Computed values

Calculations on CaAg2GeSe4 (space group I222) with r²SCAN+rVV10 yield an n-type DOS effective mass of 0.41 m₀, a CB effective density of states at room temperature of 6.5e+18 cm^-3, a spacing of the two lowest CBs of 1.22 eV, an effective mass of a hole (m*_h) of 0.34 m₀, a hole density-of-states effective mass of 0.39 m₀ and a N_v at room temperature of 6.1e+18 cm^-3. With r²SCAN+U, we obtain for MnV2O6 (space group C2/m) a shear modulus G of 27.1 GPa, a Young modulus of 65.9 GPa, a Poisson's ratio σ of 0.22, a density of 3.57 g/cc, an inverse volume compressibility of 21.0 GPa and a universal anisotropy index A^U of 7.2. With r²SCAN, we obtain for TiAlSi (space group Cmcm) an unsigned quadrupole coupling constant (QCC) of Al of 2.75 MHz, a highest nuclear quadrupole resonance frequency of aluminum of 0.822 MHz, a zz component of the Si electric-field-gradient tensor in its principal axis system of 4.02 ×10²¹ V/m² and an asymmetry parameter η of the Si EFG tensor of 0.72. Calculations on Dy4Bi2S9 (space group Pnma) with r²SCAN yield a hole effective mass along a of 0.81 m₀, an effective mass of holes in the c direction of 0.89 m₀ and a m_h* along b of 2.2 m₀.